DFT results

LiMg4Cu4Ge4 (lithium magnesium copper germanide) (P-43m) | PBEsol | compression modulus 79 GPa
SrLaVO5 (P21/c) | r2SCAN | density 4.72 g/cm³ | formation energy with respect to competing phases -1 meV atom⁻¹ | crystal binding energy relative to isolated atoms 6.36 eV per atom
YGe3 (yttrium germanide) (Cmcm) | r2SCAN+rVV10 | density 6.23 g/cm³ | formation energy with respect to competing phases 31 meV atom⁻¹ | crystal binding energy relative to isolated atoms 4.64 eV per atom | density of states at the Fermi level 0.29 per eV per atom
Li2CdCl4 (P4122) | r2SCAN | volume 21.5 Å³/atom
chalcopyrite CdSb2Si(114) surface | r2SCAN | specific surface energy 0.57 J m-2
Bi4GeSe7 (P-3m1) | rev-vdW-DF2 | total magnetic moment per atom 0.00 μB/atom
AuCaO6PtRh (P2/m) | r2SCAN | compression modulus 193 GPa
3R-cuprous ferrite | r2SCAN+rVV10 | heat of formation -1.25 eV per atom [experiment: formation enthalpy -512.9 kJ/mol (298 K)]
Sc2Zr (Cmcm), start: r²SCAN | G0W0@r2SCAN | G0W0 electron lifetime at 2 eV 3.5 fs | single-shot GW inelastic MFP of excited electrons at 2 eV 0.7 nm | quasihole lifetime at 2 eV from one-shot GW 1.6 fs | inelastic scattering length of holes at 2 eV in the G0W0 approximation 0.6 nm | single-shot GW inelastic MFP of excited electrons at 5 eV 0.2 nm
GeSiTe3 (R3m) | r2SCAN+rVV10 | G 13 GPa | elastic modulus 35 GPa
Y3InN4 (yttrium indium nitride) (Pm-3m) | r2SCAN | total magnetic moment per atom 0.00 μB/atom
Y2Ir3Cu (P63/mmc) | r2SCAN, with independent particles | imaginary refractive index k of the film at 193 nm 1.99 | refractive index n of the film at 193 nm 1.61 | film thickness required to reach an optical density of 3 at 193 nm 54 nm